Calculated properties

At the RPBE//rev-vdW-DF2 level, the reaction MoHCp2* → MoH(Cp)* + (Cp)* on Mo(111) (remark: this method puts whole depositions too far uphill) shows a ΔE of reaction with adsorbates at infinite separation of -1.05 eV.
At the rev-vdW-DF2//r2SCAN+rVV10 level, the reaction O-H* + SiMe(NMe2)3 → O-SiMe(NMe2)2* + HNMe2 (SiMe(NMe2)3 = tris(dimethylamino)(methyl)silane) on a-SiO₂ slab with 4.1 surface OH per nm² (1.45 nm² supercell) (remark: not checked against measurements; one patch of a glass that a learned potential made; the slab has a lower form) shows a reaction energy to the adsorbed products, relative to the separated reactants of -1.39 eV, a reaction energy between isolated reactants and isolated products of -1.20 eV and a by-product desorption energy of 0.19 eV.